DFT results

Compound & Case & Theory & Remark & Initial-state O 1s binding energy relative to the average for oxygen in the defect-free film [eV] & Initial-state contribution to the O 1s binding energy shift, referenced to the same atom with no defect present [eV] \\
\hline
amorphous InGaZnO4 of low density (5.53 g/cm³) & O atom (bonded to 2 In and 1 Zn; 3.16 Å from the defect) at an O vacancy holding two H (charge 0; as two H on metals; the missing O was bonded to 3 In and 1 Ga; nearest metals Ga at 1.9 Å, In at 2.3 Å, In at 2.4 Å, In at 2.8 Å and In at 3.6 Å) & r²SCAN & not checked against measurements; a learned potential made the glass; includes a lasting rearrangement of the glass; with the core hole its sign may differ & -0.17 & -0.17 \\
amorphous In-Ga-Zn oxide (In:Ga:Zn = 2:1:1) & O atom (bonded to 2 In and 2 Zn; 3.98 Å from the defect) at interstitial H (charge -1; as a hydroxyl; nearest metals In at 2.5 Å, In at 2.7 Å, Zn at 2.8 Å, Zn at 2.8 Å and In at 2.9 Å) & r²SCAN & not checked against measurements; a learned potential made the glass; the structure isn't a minimum in HSE06; metals trap two of the electrons, and in HSE06 such forms are almost never as stable as charge +1; includes a lasting rearrangement of the glass; without the cell's charged background, about 0.2 eV higher per unit of positive charge; with the core hole its sign may differ & 0.17 & 0.09 \\
amorphous phase of In-Ga-Zn-O with 2:1:3 cation stoichiometry & O atom (bonded to 2 In and 1 Zn; 2.46 Å from the defect) at an O vacancy holding two H (charge +2; as one H on metal and a hydroxyl; the missing O was bonded to 1 In and 3 Zn; nearest metals Zn at 1.7 Å, Zn at 2.2 Å, Zn at 2.2 Å, In at 2.5 Å and Zn at 3.0 Å) & r²SCAN & not checked against measurements; a learned potential made the glass; without the cell's charged background, about 0.2 eV higher per unit of positive charge; with the core hole its sign may differ & -0.18 & 0.37 \\